Simulation summary

At the r²SCAN level, a (110)-oriented surface of CuMg₄O₅ [I4/mmm, No. 139] (outermost layer CuMg₄O₅, subsurface CuMg₄O₅) shows a mean tensile surface stress (τ11 + τ22)/2 of 3.9 N/m.
At the HSE06 level, Sn migration by the interstitial mechanism in CaF2 [Fm-3m] (fluorite-type, charge +2) (remark: r2SCAN's barrier changed by -0.37 eV from the smaller supercell to the larger, so it may not be converged in the cell's size) shows a migration barrier in all three dimensions of 2.68 eV.
According to r²SCAN, a (101)-oriented surface of Cu₂HgSiSe₄ [I-42m, No. 121] (outermost layer half a plane of Hg, subsurface Se, from the bulk band edges) has an ionisation energy of 4.85 eV.
According to HSE06, the (130) surface of K2SbF5 [Cmcm] (ending in 2 F over KSb, from the bulk band edges) has an ionisation energy of 6.89 eV.